First-principles data

TaRhIrAl [I-4m2]
functional: r2SCAN
CIELAB lightness L*: 76
CIE a*: 1
CIE b*: -2
CIE 1976 a,b chroma: 2